With rev-vdW-DF2, we obtain for the band of the Si-O stretch of O bonded to Hf and Si (mixed with the Hf-O stretch of O bonded to Hf and Si; one mode per cell) at the reacting site after the step O-HfCl3* + H → O-HfCl2* + HCl (earlier: HfCl4 binds at O-H and loses Cl as HCl) on α-cristobalite SiO2(101) surface with 4.9 single silanol groups per nm² (1.6 nm² supercell) (remark: the product may have lower forms) a mean length of the stretching bonds of 1.622 Å.